nickel antimonide (NiSb$_2$) (Pnnm), -1.6% biaxial strain in the (010) plane / PET-MAD-S 1.6 (machine-learned potential) (remark: without LO-TO splitting) / ω$_{max}$(Γ) 242 1/cm